ordered Sn0.5Ge0.5Te (R-3m), +3.6% biaxial strain parallel to (0001) | DFT (LDA) | mean atomic volume 29 Å^3/atom
In3P2Sb (Imm2) | PBE+D3(BJ) | mean atomic volume 29 Å^3/atom
CrMnV2O8 (C2/m), +1% biaxial strain parallel to (001) | DFT (LDA) | mean atomic volume 11 Å^3/atom
ZrSiC2 (R3m) | DFT-PBE | mean atomic volume 13 Å^3/atom
Hg3STe2 (P3m1), uniaxial strain ∥ [0001]: -0.75% | DFT-PBEsol | mean atomic volume 31 Å^3/atom
ordered Sc0.75In0.25N (C2/m) | DFT-PBE | mean atomic volume 12 Å^3/atom
Sn2CSi (R3m) | PET-OMAD-S (machine-learned potential) | mean atomic volume 21 Å^3/atom
PdAuSn8 (C222) | MACE-MPA-0 (machine-learned potential) | mean atomic volume 25 Å^3/atom